DFT results

reaction Hf(CH3)(NH3)Cp2* → Hf(NH3)Cp2* + CH3* on Hf/N-terminated HfN(100)
functional: rev-vdW-DF2
remark: this method puts whole depositions too far uphill
reaction energy (each species adsorbed separately): -1.11 eV

amorphous In-Ga-Zn oxide (In:Ga:Zn = 1:3:6), O atom (bonded to 2 Ga and 1 Zn at 1.84 to 2.09 Å), defect-free, quenched sample 7
functional: r²SCAN with semicore states
remark: such values missed their lab check; a learned potential made the glass
quadrupole coupling C_Q of ¹⁷O: 5.61 MHz

beta-Ga2O3 (C2/m, monoclinic), Be_Ga–Va_O, charge +1, on the O site with 3 Ga at 1.84 to 1.94 Å and the Ga site with 4 O at 1.84 to 1.87 Å, atom: O with 1 Be at 1.58 Å and 3 Ga at 2.05 to 2.06 Å, 1.6 Å from the defect
functional: r2SCAN
Bader charge of O (ground state): -1.45 e
change in the Bader charge of O (from the perfect crystal): -0.14 e

aminated m-HfO2(001) carrying 3.8 μ2-NH2 and 3.8 μ2-OH per nm², band of the wag of NH2 bonded to two Hf (mixed with the twist of NH2 bonded to two Hf; one mode per cell) at the reacting site before the step N-H* + SiMe3(NMe2) → N-SiMe3* + HNMe2, 1.1 nm² cell
functional: r²SCAN+rVV10
remark: not checked against measurements
infrared intensity (per cell, field normal to the surface): 1.1 km/mol